{"formula": "In1 Sb1 Se2", "sg": "R-3m", "xc": "r2SCAN+rVV10", "shear modulus [GPa]": 24, "Young's modulus E [GPa]": 61}
{"formula": "Ag2 Mo1 O5", "sg": "P-1", "xc": "r2SCAN+U", "shear modulus [GPa]": 21, "Young's modulus E [GPa]": 58}
{"formula": "Na2CuIn3Hf3S12", "sg": "P-1", "xc": "r2SCAN+rVV10", "shear modulus [GPa]": 27, "Young's modulus E [GPa]": 68}
{"formula": "As2 Mg2 Sr3 Te2", "sg": "R-3m", "xc": "r2SCAN+rVV10", "shear modulus [GPa]": 31, "Young's modulus E [GPa]": 76}
{"formula": "S3 Sn1 Ta1", "sg": "P-1", "xc": "r2SCAN+rVV10", "shear modulus [GPa]": 20, "Young's modulus E [GPa]": 52}
{"formula": "Co1 Ga1 Sc2", "sg": "Fm-3m", "xc": "DFT (r2SCAN)", "shear modulus [GPa]": 58, "Young's modulus E [GPa]": 144}
{"formula": "CsNb4O10", "sg": "C2/m", "xc": "DFT (r2SCAN)", "shear modulus [GPa]": 22, "Young's modulus E [GPa]": 55}
{"formula": "NdScO3", "sg": "Pnma", "xc": "DFT (r2SCAN)", "shear modulus [GPa]": 88, "Young's modulus E [GPa]": 227}
{"formula": "Pd4 Ti2 Zn1", "sg": "I4/mmm", "xc": "DFT (r2SCAN)", "shear modulus [GPa]": 47, "Young's modulus E [GPa]": 130}
{"formula": "cubic pyrochlore Bi2Ti2O7", "xc": "r2SCAN+U", "shear modulus [GPa]": 82, "Young's modulus E [GPa]": 215}
{"formula": "As1 Bi1 Sc3", "sg": "P4/nmm", "xc": "DFT (r2SCAN)", "shear modulus [GPa]": 46, "Young's modulus E [GPa]": 114}
{"formula": "Mg2 N4 Sb1 Sc1", "sg": "P2/c", "xc": "r2SCAN+rVV10", "shear modulus [GPa]": 146, "Young's modulus E [GPa]": 346}